{"compound": "amorphous oxide of In and Zn in the atomic ratio 1:2", "system": "O atom (bonded to 2 In and 2 Zn; 2.44 Å from the defect) at interstitial H (charge -1; as H on metal; nearest metals Zn at 1.5 Å, In at 2.2 Å, Zn at 2.5 Å, In at 2.6 Å and Zn at 2.8 Å)", "method": "HSE06 on r2SCAN geometries", "remark": "such values missed their lab check; a learned potential made the glass; usually not the lowest form at this charge; includes a lasting rearrangement of the glass", "¹⁷O quadrupole coupling constant (C_Q) [MHz]": -2.67}
{"compound": "amorphous In-Ga-Zn oxide (In:Ga:Zn = 3:1:1)", "system": "O atom (bonded to 1 In, 1 Ga and 1 Zn; 3.24 Å from the defect) at an O vacancy holding one H (charge -1; as H on metal; the missing O was bonded to 2 In and 1 Zn; nearest metals Ga at 1.1 Å, Zn at 1.8 Å, Zn at 2.0 Å, In at 3.3 Å and Zn at 3.4 Å)", "method": "LAK on r2SCAN geometries", "remark": "such values missed their lab check; a learned potential made the glass; it may ionize in a larger cell; metals trap two of the electrons, and in HSE06 such forms are almost never as stable as charge +1", "¹⁷O quadrupole coupling constant (C_Q) [MHz]": 4.48}
{"compound": "amorphous oxide of In and Ga in the atomic ratio 1:5", "system": "O atom (bonded to 3 Ga at 1.82 to 1.89 Å), defect-free, quenched sample 1", "method": "LAK on r2SCAN geometries", "remark": "such values missed their lab check; a learned potential made the glass", "¹⁷O quadrupole coupling constant (C_Q) [MHz]": 4.95}
{"compound": "amorphous multicomponent oxide with In, Ga and Zn cations in a mole ratio of 4:1:1", "system": "O atom (bonded to 3 In and 1 Ga at 1.92 to 2.35 Å), defect-free, quenched sample 4", "method": "HSE06 on r2SCAN geometries", "remark": "such values missed their lab check; a learned potential made the glass; the sign means little, as η is near 1", "¹⁷O quadrupole coupling constant (C_Q) [MHz]": -3.33}
{"compound": "low-density a-InGaZnO4 model with ρ = 5.53 g·cm⁻³", "system": "O atom (bonded to 2 In and 2 Zn; 3.22 Å from the defect) at interstitial H (charge +1; as a hydroxyl; nearest metals Ga at 2.4 Å, In at 2.7 Å, Ga at 2.8 Å, Zn at 2.9 Å and In at 3.5 Å)", "method": "LAK on r2SCAN geometries", "remark": "such values missed their lab check; a learned potential made the glass; the sign means little, as η is near 1", "¹⁷O quadrupole coupling constant (C_Q) [MHz]": -2.63}
{"compound": "amorphous oxide of In and Zn in the atomic ratio 1:5", "system": "O atom (bonded to 1 In and 3 Zn; 3.35 Å from the defect) at interstitial H (charge -1; as a hydroxyl; nearest metals Zn at 2.4 Å, Zn at 2.5 Å, In at 2.6 Å, Zn at 2.7 Å and In at 2.9 Å)", "method": "LAK on r2SCAN geometries", "remark": "such values missed their lab check; a learned potential made the glass; it may ionize in a larger cell; metals trap two of the electrons, and in HSE06 such forms are almost never as stable as charge +1", "¹⁷O quadrupole coupling constant (C_Q) [MHz]": -2.17}
{"compound": "amorphous In-Ga-Zn oxide (In:Ga:Zn = 5:1:6)", "system": "O atom (bonded to 2 In and 2 Zn; to 2 In and 1 Zn without the defect; 3.32 Å from the defect) at an O vacancy (charge +2; the missing O was bonded to 1 In and 3 Zn; nearest metals Zn at 1.8 Å, Zn at 2.4 Å, Zn at 2.5 Å, Zn at 2.9 Å and In at 3.2 Å)", "method": "LAK on r2SCAN geometries", "remark": "such values missed their lab check; a learned potential made the glass", "¹⁷O quadrupole coupling constant (C_Q) [MHz]": -2.26}
{"compound": "amorphous In-Ga-Zn oxide (In:Ga:Zn = 2:1:1)", "system": "O atom (bonded to 2 Ga and 1 Zn at 1.87 to 2.05 Å), defect-free, quenched sample 4", "method": "r²SCAN", "remark": "such values missed their lab check; a learned potential made the glass", "¹⁷O quadrupole coupling constant (C_Q) [MHz]": 4.68, "quadrupole asymmetry parameter η": 0.51}
{"compound": "amorphous multicomponent oxide with In, Ga and Zn cations in a mole ratio of 1:1:2", "system": "O atom (bonded to 2 In and 1 Ga at 1.86 to 2.09 Å), defect-free, quenched sample 3", "method": "HSE06 on r2SCAN geometries", "remark": "such values missed their lab check; a learned potential made the glass", "¹⁷O quadrupole coupling constant (C_Q) [MHz]": 5.61}
{"compound": "a-Ga2O3", "system": "O atom (bonded to 3 Ga; 2.68 Å from the defect) at interstitial H (charge -1; as H on metal; nearest metals Ga at 1.5 Å, Ga at 2.9 Å, Ga at 2.9 Å, Ga at 3.0 Å and Ga at 3.0 Å)", "method": "r²SCAN", "remark": "such values missed their lab check; a learned potential made the glass; usually not the lowest form at this charge; includes a lasting rearrangement of the glass", "¹⁷O quadrupole coupling constant (C_Q) [MHz]": 5.68, "quadrupole asymmetry parameter η": 0.28}
{"compound": "amorphous multicomponent oxide with In, Ga and Zn cations in a mole ratio of 4:2:3", "system": "O atom (bonded to 1 In, 1 Ga and 1 Zn; 2.97 Å from the defect) at interstitial H (charge -1; as H on metal; nearest metals In at 1.9 Å, In at 2.1 Å, In at 3.0 Å, Zn at 3.3 Å and Ga at 3.6 Å)", "method": "r²SCAN", "remark": "such values missed their lab check; a learned potential made the glass; usually not the lowest form at this charge; the sign means little, as η is near 1", "¹⁷O quadrupole coupling constant (C_Q) [MHz]": 4.64, "quadrupole asymmetry parameter η": 0.94}
{"compound": "amorphous In-Zn oxide (In:Zn = 1:1)", "system": "O atom (bonded to 4 In at 2.08 to 2.49 Å), defect-free, quenched sample 1", "method": "LAK on r2SCAN geometries", "remark": "such values missed their lab check; a learned potential made the glass", "¹⁷O quadrupole coupling constant (C_Q) [MHz]": 2.42}
{"compound": "amorphous multicomponent oxide with In, Ga and Zn cations in a mole ratio of 1:3:2", "system": "O atom (bonded to 3 Ga; 2.78 Å from the defect) at an O vacancy holding one H (charge +1; as H on metal; the missing O was bonded to 2 Ga and 1 Zn; nearest metals Ga at 2.0 Å, Ga at 2.0 Å, Zn at 2.9 Å, Ga at 3.2 Å and Ga at 3.3 Å)", "method": "LAK on r2SCAN geometries", "remark": "such values missed their lab check; a learned potential made the glass", "¹⁷O quadrupole coupling constant (C_Q) [MHz]": 5.57}
{"compound": "amorphous multicomponent oxide with In, Ga and Zn cations in a mole ratio of 2:2:1", "system": "O atom (bonded to 2 In and 1 Ga; 3.38 Å from the defect) at interstitial H (charge -1; as a hydroxyl; nearest metals In at 2.6 Å, Ga at 2.7 Å, In at 2.8 Å, In at 2.9 Å and In at 2.9 Å)", "method": "HSE06 on r2SCAN geometries", "remark": "such values missed their lab check; a learned potential made the glass; the structure isn't a minimum in HSE06; metals trap two of the electrons, and in HSE06 such forms are almost never as stable as charge +1; includes a lasting rearrangement of the glass", "¹⁷O quadrupole coupling constant (C_Q) [MHz]": 4.66}
{"compound": "amorphous In-Zn oxide (In:Zn = 1:3)", "system": "O atom (bonded to 1 In and 3 Zn; to 1 In and 4 Zn without the defect; 2.80 Å from the defect) at an O vacancy holding one H (charge +1; as H on metal; the missing O was bonded to 2 In and 2 Zn; nearest metals Zn at 1.8 Å, In at 2.2 Å, In at 2.4 Å, Zn at 2.6 Å and Zn at 3.0 Å)", "method": "HSE06 on r2SCAN geometries", "remark": "such values missed their lab check; a learned potential made the glass; the sign means little, as η is near 1", "¹⁷O quadrupole coupling constant (C_Q) [MHz]": -3.81}
{"compound": "amorphous In-Ga oxide (In:Ga = 1:1)", "system": "O atom (bonded to 2 In and 1 Ga; 3.68 Å from the defect) at an O vacancy holding two H (charge 0; as two H on metals; the missing O was bonded to 2 In and 1 Ga; nearest metals Ga at 1.9 Å, In at 2.1 Å, In at 2.2 Å, Ga at 3.6 Å and In at 3.7 Å)", "method": "HSE06 on r2SCAN geometries", "remark": "such values missed their lab check; a learned potential made the glass", "¹⁷O quadrupole coupling constant (C_Q) [MHz]": 6.73}